First-principles data

TaCrSi (space group P-62m, No. 189) by r2SCAN -> magnetic moment per atom 0.0 μ_B/atom
Tl3CeSc2S6 (space group C2/m, No. 12) by HSE06 -> theoretical band gap 1.7 eV
Li3Pd2Ga3 (space group R3m, No. 160) by r2SCAN -> closest Li–Ga contact distance 2.55 angstrom, closest Pd–Ga contact distance 2.59 angstrom, smallest lithium–lithium separation d_min 2.62 angstrom
ErFe6Ge6 (space group P6/mmm, No. 191) by r2SCAN -> real part of the dielectric function at 633 nm 5.8, dielectric loss factor ε″ at 633 nm wavelength 22
HfRhZn11 (space group C2/m, No. 12) by r2SCAN -> real part of the dielectric function at 633 nm -3.5, dielectric loss factor ε″ at 633 nm wavelength 18
C15H11I2MnN3 (space group C2/c) by r2SCAN+rVV10 shifted to the HSE06 gap -> long-wavelength index of refraction 1.88, ion-clamped dielectric constant 3.54, n(589 nm) 1.95, birefringence in the long-wavelength limit 0.343, refractive-index anisotropy at 589 nm 0.393, threshold energy for direct absorption of 1 per micrometer 2.97 eV
CaRhIrP2 (space group P3221, No. 154) by r2SCAN -> shear elastic modulus 53.6 GPa, elastic modulus (E) 143 GPa, Poisson ratio (ν) 0.33, volumetric mass density 7.44 g/cm³, bulk modulus 142 GPa, universal anisotropy index (5G_V/G_R + K_V/K_R − 6) 0.29
KAuUSe3 (space group Cmcm) by r2SCAN+rVV10 -> U spin moment magnitude (with SOC) 1.89 μ_B, net spin magnetisation including spin-orbit coupling 1.91 μB per formula unit
CaY4 (space group I4/m, No. 87) by r2SCAN (remark: metallic, and in good metals electrons carry most of the heat) -> κ_e at 300 K (Wiedemann–Franz, PBEsol) 12 W/(m·K), B/G 1.75, longitudinal elastic wave velocity (v_l) 3.97 km s⁻¹, shear sound velocity 2.26 km s⁻¹, v_m 2.51 km s⁻¹, Debye temp. 228 K, amorphous limit of the lattice thermal conductivity 0.44 W/(m·K)
Sr5Mg18Si13 (space group P-62m, No. 189) by r2SCAN -> DOS at E_F 0.064 per eV per atom
Sr4BiO7 (space group P21) by r2SCAN -> effective valence band density of states (300 K) 2.8e+20 cm⁻³, VB1–VB2 splitting in the spin channel of the VBM 0.00 eV, absolute energy difference between the majority- and minority-spin VBMs 0.05 eV
La4Ni2Pd5 (space group P2/m, No. 10) by r2SCAN -> C44 23.2 GPa, C55 19.4 GPa, C66 22.7 GPa, C15 -9.1 GPa, C25 -3.5 GPa, C35 -4.5 GPa
NiSnAs (space group P21/c) by r2SCAN -> real part of the dielectric function at 633 nm 6.3, dielectric loss factor ε″ at 633 nm wavelength 35
ErNiAl (space group P-62m) by r2SCAN -> DOS at E_F 0.73 per eV per atom
Nb3GeC2 (space group P63/mmc) by r2SCAN -> Ge-site V_zz -17.3 ×10²¹ V/m², EFG asymmetry (Ge) 0.00, Ge quadrupolar coupling constant C_Q (absolute value) 82.0 MHz, highest NQR transition frequency for Ge 13.7 MHz, C-site V_zz -0.03 ×10²¹ V/m²
Na2TlIn6 (space group R-3m, No. 166) by r2SCAN -> Tl 6s partial density of states at the Fermi level per eV per Tl atom 0.087, Tl 6p partial density of states at the Fermi level per eV per Tl atom 0.24, In 5s partial density of states at the Fermi level per eV per In atom 0.084, In 5p partial density of states at the Fermi level per eV per In atom 0.40